Simulation summary

We ran r²SCAN on HSE06 geometries on the complex formed by sulfur replacing oxygen and tin replacing silicon (S(O)–Sn(Si)) in alpha-quartz silica (charge +1, spin 1/2, about C1 symmetry, nucleus: Sn with 3 O at 1.88 to 1.91 Å and 1 S at 2.45 Å, part of the defect, 2.45 Å from the atom with the most spin) (remark: the isotropic part lacks core polarization) and found that its isotropic component of the tin-119 hyperfine tensor is 167 MHz and its ¹¹⁹Sn dipolar hyperfine coupling T (A∥ = a_iso + 2T) is 10.8 MHz.
We ran PBEsol on HSE06 geometries on the complex formed by iron replacing gallium and tin replacing gallium (Fe(Ga)–Sn(Ga)) in GaN (gallium nitride) (charge 0, spin 2, about Cs symmetry, nucleus: Sn with 4 N at 2.00 to 2.07 Å, part of the defect, 3.25 Å from the atom with the most spin) (remark: the isotropic part lacks core polarization) and found that its isotropic component of the tin-119 hyperfine tensor is 65.0 MHz and its ¹¹⁹Sn dipolar hyperfine coupling T (A∥ = a_iso + 2T) is -1.00 MHz.